compound  symmetry  case  experiment  method  result
C1 O3 Rb1  R-3c  fixed CsCO3 cell  -  HISS  theoretical band gap 0.00 eV
CuAu-ordered CuGaS2  P-4m2  -  CuGaS2 (I-42d): Debye temperature 356 K (T to 0 K limit)  LDA  elastic Debye temperature θD 377.0 K
Cd3 Mg1 Pd2  P6/mmm  -  -  r²SCAN  mass per unit volume 7.918 g/cm³; avg. NN distance rNN 2.843 Å; unit-cell parameter a 5.542 Å; c lattice constant 4.529 Å; avg. NN distance at the Cd site (8 neighbors) 2.772 Å
Cu1 Si3 Sr1  I4mm  -  -  rSCAN  E_f -0.26 eV/atom
In1 O4 P1  C2221  -  -  SevenNet-0+D3(BJ) (machine-learned potential)  E_f -2.01 eV/atom
Pb4 Se3 Sn1 Te2  R3m  -  -  GFN1-xTB (tight binding)  B0 97 GPa
Fe1 Si2  P4/mmm  (001)-plane biaxial strain: -0.8%  -  GGA-PBEsol  near-Fermi-level density of states (DOS, window half-width ≈ 0.2 eV) 0.389 states/eV per atom; ⟨vF⟩ 2.603 10⁵ m/s; elastic strain energy 2.025 meV/atom; average in-plane normal stress (+ tensile, − compressive) -3.326 GPa
Cu1 Hf1 Ni4  F-43m  fixed TaNi4Cu cell  -  HSE06  theoretical band gap 0.00 eV